{"formula": "tetragonal VSi5C6", "sg": "P-4m2, tetragonal", "case": "at 5 GPa", "xc": "GFN1-xTB (tight binding)", "near-Fermi-level density of states (DOS, window half-width ≈ 0.4 eV) [states/eV per atom]": 0.375}
{"formula": "rhombohedral Mg2Mn3AlS8", "sg": "R-3m, rhombohedral", "xc": "vdW-DF-cx", "remark": "doubtful", "near-Fermi-level density of states (DOS, window half-width ≈ 0.4 eV) [states/eV per atom]": 0.587, "near-E_F spin polarization [%]": -68.84}
{"formula": "trigonal TaSi5C3Ge3", "sg": "P3m1, trigonal", "xc": "PBEsol", "near-Fermi-level density of states (DOS, window half-width ≈ 0.4 eV) [states/eV per atom]": 0.316}
{"formula": "orthorhombic Fe2CoNi3B6", "sg": "Amm2, orthorhombic", "case": "-1.5% biaxial strain parallel to (010)", "xc": "PBEsol", "near-Fermi-level density of states (DOS, window half-width ≈ 0.4 eV) [states/eV per atom]": 0.495, "near-E_F spin polarization [%]": -12.67, "maximum site-projected spin moment [μ_B]": 0.989, "energy difference ΔE with respect to the unstrained lattice [meV/atom]": 4.491, "mean in-plane stress σ_∥ (positive = tensile) [GPa]": -6.151}
{"formula": "TiIr3O8", "sg": "C2/m", "xc": "PBE", "near-Fermi-level density of states (DOS, window half-width ≈ 0.4 eV) [states/eV per atom]": 0.411}
{"formula": "monoclinic In2AlPSb2", "sg": "C2/m, monoclinic", "xc": "SCAN", "near-Fermi-level density of states (DOS, window half-width ≈ 0.4 eV) [states/eV per atom]": 0.295}
{"formula": "Ta2AsP", "sg": "Imm2", "xc": "PBEsol", "near-Fermi-level density of states (DOS, window half-width ≈ 0.4 eV) [states/eV per atom]": 0.184}
{"formula": "orthorhombic TiNbO4", "sg": "Pca2_1, orthorhombic", "case": "-1.2% biaxial strain parallel to (100)", "xc": "PBE", "remark": "doubtful", "near-Fermi-level density of states (DOS, window half-width ≈ 0.4 eV) [states/eV per atom]": 0.519, "near-E_F spin polarization [%]": 40.35}
{"formula": "trigonal NbMoS4", "sg": "P-3m1, trigonal", "case": "(0001)-plane biaxial strain: +1.6%, cell clamped out of plane", "xc": "LDA", "remark": "doubtful: the average over energy may be far from the value at the Fermi level itself, and can even change the other way", "near-Fermi-level density of states (DOS, window half-width ≈ 0.4 eV) [states/eV per atom]": 0.363}
{"formula": "CoNi4Si10", "sg": "Immm", "case": "-1% biaxial strain in the (100) plane", "xc": "PBEsol", "near-Fermi-level density of states (DOS, window half-width ≈ 0.4 eV) [states/eV per atom]": 0.216, "energy difference ΔE with respect to the unstrained lattice [meV/atom]": 2.261, "mean in-plane stress σ_∥ (positive = tensile) [GPa]": -2.813}
{"formula": "trigonal NbW2MoSe8", "sg": "P3m1, trigonal", "case": "-1.2% biaxial strain parallel to (0001)", "xc": "PBE+D3(BJ)", "near-Fermi-level density of states (DOS, window half-width ≈ 0.4 eV) [states/eV per atom]": 0.230, "energy difference ΔE with respect to the unstrained lattice [meV/atom]": 4.263, "mean in-plane stress σ_∥ (positive = tensile) [GPa]": -2.727}
{"formula": "rhombohedral RuAl2B6", "sg": "R-3m, rhombohedral", "case": "R-3m ordering, 67% unlike pairs", "xc": "r2SCAN", "near-Fermi-level density of states (DOS, window half-width ≈ 0.4 eV) [states/eV per atom]": 0.395}
{"formula": "orthorhombic Hf2TaGeO8", "sg": "Pmm2, orthorhombic", "xc": "WC", "near-Fermi-level density of states (DOS, window half-width ≈ 0.4 eV) [states/eV per atom]": 0.172}
{"formula": "trigonal WNb3Se7Te", "sg": "P3m1, trigonal", "case": "-0.75% biaxial strain parallel to (0001)", "xc": "GFN1-xTB (tight binding)", "near-Fermi-level density of states (DOS, window half-width ≈ 0.4 eV) [states/eV per atom]": 0.843, "energy difference ΔE with respect to the unstrained lattice [meV/atom]": 0.469, "mean in-plane stress σ_∥ (positive = tensile) [GPa]": -0.779}
{"formula": "orthorhombic ordered Cu2Sb0.25As0.75", "sg": "Amm2, orthorhombic", "xc": "r2SCAN", "near-Fermi-level density of states (DOS, window half-width ≈ 0.4 eV) [states/eV per atom]": 0.302}
{"formula": "monoclinic NbMo3S6Se2", "sg": "Pm, monoclinic", "xc": "PBE+D3(BJ)", "remark": "doubtful", "near-Fermi-level density of states (DOS, window half-width ≈ 0.4 eV) [states/eV per atom]": 0.262}
{"formula": "rhombohedral MgCr4S8", "sg": "R3m, rhombohedral", "case": "uniaxial strain ∥ [11-20]: +4.5%, transverse dimensions constant", "xc": "LDA", "near-Fermi-level density of states (DOS, window half-width ≈ 0.4 eV) [states/eV per atom]": 0.422, "near-E_F spin polarization [%]": 87.96, "maximum site-projected spin moment [μ_B]": 3.131}
{"formula": "orthorhombic Nb2S5", "sg": "Pbam, orthorhombic", "case": "at 7.5 GPa", "xc": "r2SCAN", "near-Fermi-level density of states (DOS, window half-width ≈ 0.4 eV) [states/eV per atom]": 0.367}
{"formula": "TaAsCl", "sg": "P-6m2", "case": "P-6m2 order with 33% unlike pairs", "xc": "LDA", "near-Fermi-level density of states (DOS, window half-width ≈ 0.4 eV) [states/eV per atom]": 0.480}
{"formula": "orthorhombic Ni6Li6Zn2SnGe", "sg": "Fmm2, orthorhombic", "case": "keeping the Pt6Li6Zn2SnGe lattice", "xc": "PBE", "near-Fermi-level density of states (DOS, window half-width ≈ 0.4 eV) [states/eV per atom]": 0.696}
{"formula": "trigonal Zr10AlGaPb6", "sg": "P-31m, trigonal", "xc": "r2SCAN", "near-Fermi-level density of states (DOS, window half-width ≈ 0.4 eV) [states/eV per atom]": 0.579}
{"formula": "monoclinic ZrNbMoN3", "sg": "P2_1/m, monoclinic", "case": "+2% uniaxial deformation along [001]", "xc": "RPBE", "near-Fermi-level density of states (DOS, window half-width ≈ 0.4 eV) [states/eV per atom]": 0.224}
{"formula": "trigonal Cr3O", "sg": "P-31c, trigonal", "case": "+2.4% uniaxial deformation along [0001]", "xc": "PBE", "near-Fermi-level density of states (DOS, window half-width ≈ 0.4 eV) [states/eV per atom]": 1.157}
{"formula": "tetragonal HfVN2", "sg": "P4/mmm, tetragonal", "case": "without spin polarization", "xc": "PBEsol", "near-Fermi-level density of states (DOS, window half-width ≈ 0.4 eV) [states/eV per atom]": 0.721, "energy relative to the ferromagnetically initialized configuration [meV per V atom]": 9.77}
{"formula": "cubic MgCr4O8", "sg": "F-43m, cubic", "case": "FM state", "xc": "revPBE", "near-Fermi-level density of states (DOS, window half-width ≈ 0.4 eV) [states/eV per atom]": 0.507, "near-E_F spin polarization [%]": 99.98, "maximum site-projected spin moment [μ_B]": 2.264}
{"formula": "orthorhombic ditungsten carbide", "case": "+1.6% uniaxial deformation along [001]", "xc": "RPBE", "near-Fermi-level density of states (DOS, window half-width ≈ 0.4 eV) [states/eV per atom]": 0.468}
{"formula": "rhombohedral PtCo2NiSi8", "sg": "R3m, rhombohedral", "xc": "PBEsol", "near-Fermi-level density of states (DOS, window half-width ≈ 0.4 eV) [states/eV per atom]": 0.231}
{"formula": "orthorhombic Ce2SnS5", "sg": "Pbam, orthorhombic", "xc": "LDA", "remark": "doubtful", "near-Fermi-level density of states (DOS, window half-width ≈ 0.4 eV) [states/eV per atom]": 1.202, "near-E_F spin polarization [%]": 63.05}
{"formula": "Mo5B2Si T2 phase", "case": "at 10 GPa", "xc": "TPSS", "near-Fermi-level density of states (DOS, window half-width ≈ 0.4 eV) [states/eV per atom]": 0.595}
{"formula": "W2Mo2SeTe7", "sg": "Pm", "case": "-1% biaxial strain in the (001) plane", "xc": "r2SCAN", "near-Fermi-level density of states (DOS, window half-width ≈ 0.4 eV) [states/eV per atom]": 0.259}
{"formula": "Zr2CN", "sg": "P-3m1", "xc": "PBE", "near-Fermi-level density of states (DOS, window half-width ≈ 0.4 eV) [states/eV per atom]": 0.236}
{"formula": "hexagonal Hf3ReS8", "sg": "P-6m2, hexagonal", "xc": "optB88-vdW", "remark": "doubtful", "near-Fermi-level density of states (DOS, window half-width ≈ 0.4 eV) [states/eV per atom]": 0.280}